{"formula": "coloradoite (mercury telluride)", "xc": "PET-MAD, harmonic, on a structure that the potential relaxed and DFT didn't", "zone-center transverse-optic mode frequency ωTO [cm⁻¹]": 97.9, "observed": "zone-centre TO phonon 118 cm⁻¹ (300 K)"}
{"formula": "scheelite-type calcium molybdate", "xc": "RPBE", "remark": "the highest polar mode's", "zone-center transverse-optic mode frequency ωTO [cm⁻¹]": 764}